Computed values

HSE predicts that B on Si's site next to Mg on Si's site in alpha-quartz SiO2 (space group P3221) (charge -2, spin 1/2, about C1 symmetry, nucleus: Si with 4 O at 1.59 to 1.64 Å, 3.73 Å from the atom with the most spin) (remark: the isotropic part lacks core polarization) has an isotropic hyperfine interaction with the ²⁹Si nucleus of 0.45 MHz and a ²⁹Si anisotropic hyperfine parameter b (with A∥ = a + 2b) of -0.29 MHz. GGA-PBEsol gives Al₀.₈₃Sc₀.₁₇N with 2.08% cation-site Lu doping in the layered-hexagonal (h-BN-type) phase, layers held planar (stress-free, one quasi-random Al39Sc8LuN48 cell) (remark: the same calculation in HSE06 missed its lab check) a theoretical bandgap (counting any defect levels) of 2.13 eV. LAK predicts that H interstitial in a metal–insulator–metal stack of amorphous HfO₂ with Pt(111) electrodes (3.0 Å inside the electrode from interface 1, 9.9×10¹³ per cm²) (remark: one site in one model; run without spin; not checked against measurements) has a defect formation energy at the electrode Fermi level, referenced to H₂ molecules of 0.47 eV. r²SCAN+rVV10 gives a freestanding (100)-oriented ZrO₂ thin film 6 cation layers thick, cut from the ferroelectric orthorhombic Pca2_1 phase (polar axis c, with 3 H2O taken up on each face per 26 Å² cell) (remark: not checked against measurements; some molecules are loosely bound and turn easily; sensitive to the arrangement of H) a cation layer 1–2 spacing (numbering from the higher-E_vac side) of 2.639 Å, a cation layer 2–3 spacing (numbering from the higher-E_vac side) of 2.635 Å, a cation layer 3–4 spacing (numbering from the higher-E_vac side) of 2.636 Å, a cation layer 4–5 spacing (numbering from the higher-E_vac side) of 2.636 Å and a cation layer 5–6 spacing (numbering from the higher-E_vac side) of 2.640 Å. r²SCAN predicts that bulk diffusion of H in Rh (remark: this method missed its lab check) has a migration barrier of the interstitial H of 0.38 eV. r²SCAN predicts that near-interface Mg_Ga with added H in a-SiO₂/a-InGaZnO₄ (model 2) (3.9 Å into the amorphous InGaZnO4 from interface 1) (remark: one site in one model; the glass itself may hold the carrier; the same calculation in HSE06 missed its lab check) has a +2/0 CTL referenced to the VBM of amorphous InGaZnO₄ of 0.08 eV. HSE06 on r²SCAN geometries gives an O atom (bonded to 1 In, 1 Ga and 1 Zn; 2.91 Å from the defect) at interstitial H (charge -1; as a hydroxyl; nearest metals Zn at 2.4 Å, In at 2.5 Å, Zn at 2.5 Å, Zn at 2.9 Å and Ga at 3.1 Å) in low-density a-InGaZnO₄ (ρ = 4.75 g/cm³) (remark: such values missed their lab check; a learned potential made the glass; metals trap two of the electrons, and in HSE06 such forms are almost never as stable as charge +1) a C_Q(¹⁷O) of -4.61 MHz. DFT-LDA predicts that AbA/CaC/AbA-stacked 3-layer WSe₂ (sites lettered from the bottom, anions in capitals, doped by two symmetric gates, carriers at 300 K, atoms held fixed, steps are vacuum above minus below, each extrapolated to the plane midway between the outermost atoms) (remark: the same calculation in r2SCAN+rVV10 missed its lab check) has an electrostatic potential step at n_e = 3×10¹³ cm⁻² of 0.0 mV. ωB97M-V//r²SCAN+rVV10 gives 3-hexyne adsorbed on amorphous Si3N4 with 4.3 NH2 and 4.3 NH per nm² (coverage 0.86 per nm², intact) (remark: not checked against measurements; one small patch, and a learned potential made the glass; the surface is metastable, as it has a lower form; at best metastable, as a reacted form is lower in r2SCAN+rVV10) an adsorption energy E_ads (negative = exothermic) of -0.82 eV. harmonic transition-state theory on optB88-vdW//rev-vdW-DF2 predicts that the surface reaction CH₃C(O)₂CHC(CH₂)O_ads → CH₃C(O)₂CHC(CH)O_ads + H_ads on single-crystal Ru(101̄1) (remark: the same calculation in rev-vdW-DF2 missed its lab check on barriers) has a log10 of the forward rate coefficient in s⁻¹ at 200 °C of 4.4, a log10 of the forward rate coefficient in s⁻¹ at 300 °C of 6.0, a log10 of the forward rate coefficient in s⁻¹ at 400 °C of 7.1 and a lg(k_rev/s⁻¹) at 300 °C, site-normalised, unit coverages of 6.7. optB88-vdW//rev-vdW-DF2 predicts that the surface reaction CH₃_ads → CH₂_ads + H_ads on single-crystal Cu(111) (remark: the same calculation in rev-vdW-DF2 missed its lab check) has an activation energy from the adsorbed reactant of 1.44 eV. RPBE gives N1 Ta1 (space group No. 187) (WC-type structure, in shear on (0001) along [2-1-10], other stresses relaxed) (remark: not checked against measurements; in r2SCAN an instability sets in before the peak) a shear strain (engineering) at peak stress of 24.5 %.